DFT results

At the r²SCAN level, zinc rhodate (ZnRh$_2$O$_4$) in Fd-3m shows a net spin moment of 0.00 μ_B/atom.
According to r²SCAN, MoN$_2$Ta in P6$_3$/mmc has a volume per atom of 10.4 A^3/atom.
At the r²SCAN level, willemite-II Si3N4 in I-43d shows a density of 3.48 g/cm^3, an energy above the convex hull of competing phases of 100 meV per atom and a cohesive energy of the solid of 5.92 eV/atom. In the lab, Si3N4 (hexagonal) shows a cohesive energy of 5.93 eV per atom (atomization energy from thermochemical data at 298 K). In the lab, Si3N4 (phase not stated) shows a density of 3183 kg/m³, or 3.183 g/cm³ (273 K).
At the r2SCAN+rVV10 level, GeKNi$_2$P in Pnma shows a formation energy from the elements of -0.39 eV/atom.
According to r2SCAN0, CsCl-type CsBr in Pm-3m has a formation energy from the elements of -2.09 eV/atom. In the lab, CsBr (Pm-3m) shows a formation enthalpy of -395 kJ/mol (298 K).
At the r2SCAN+U level, F$_4$Li$_2$Mn$_3$O$_2$ in P-4m2 shows a volume per atom of 11.7 A^3/atom.
According to HSE, AgPSr in P-6m2 has a density of 5.28 g/cm^3 and an energy above the convex hull of competing phases of 49 meV per atom.
At the r2SCAN+U linear response, Monte Carlo level, GeMn$_3$O$_{12}$Pr$_4$ in P-1 (transition: Curie) shows a T$_C$ from linear-response J$_{ij}$ of 361 K.
At the GGA-PBE level, diyttrium tritelluride (Y$_2$Te$_3$) in R-3m shows a density of 5.05 g/cm^3, an energy above the convex hull of competing phases of 64 meV per atom and a cohesive energy of the solid of 4.51 eV/atom.
According to GGA-PBEsol, ThCr2Si2-type Co$_2$Si$_2$Sr has a density of 5.46 g/cm^3 and a density of states at the Fermi level of 0.38 per eV per atom.
At the PBE+U level, sodium nickel trifluoride (NaNiF$_3$) in Pm-3m shows a calculated min. direct gap of 5.45 eV.
According to GGA-PBE, O$_5$Pb$_3$Si in P2$_1$ has a volume per atom of 17.4 A^3/atom.